According to PBEsol, Co at the fcc Ir Σ9 (114)[1-10] symmetric tilt GB (one solute atom per 1.25 nm²) (remark: the same calculation in r2SCAN missed its lab check) has an E$_{seg}$ at the most favorable segregation site, relative to a substitutional site in bulk Ir (negative if bound) of -0.34 eV.

According to r2SCAN, W at the coincidence interface of Ir(111) with cubic (3C) SiC(111) terminated by Si (substituting on the most compressed Ir site, one solute atom per 0.77 nm², matched at 4:3 surface cells, rotated by 30°, SiC strained by 1.9% and 1.9%) (remark: not checked against measurements; an idealized interface, with no sites tried inside the SiC) has an E$_{seg}$ vs. substitutional solute in bulk Ir (E$_{seg}$ < 0: segregation favored) of -0.06 eV.

According to r2SCAN, S-segregated Ir(111)/wz-AlN(000-1) coincidence interface, N-terminated (one solute atom per 0.77 nm², matched at 4:3 surface cells, rotated by 30°, AlN strained by 1% and 1%) (remark: not checked against measurements; an idealized interface, with no sites tried inside the AlN) has an E$_{seg}$ at the most favorable segregation site, relative to a substitutional site in bulk Ir (negative if bound) of -2.43 eV.

According to r2SCAN, Ti at the Ir(111)/TaN(0001) coincidence interface with Ta-terminated WC-type TaN (one solute atom per 1.02 nm², matched at 16:13 surface cells, rotated by 13.9°, TaN strained by 2.7% and 2.7%) (remark: not checked against measurements; an idealized interface, with no sites tried inside the TaN) has an E$_{seg}$ at the most favorable segregation site, relative to a substitutional site in bulk Ir (negative if bound) of 0.13 eV.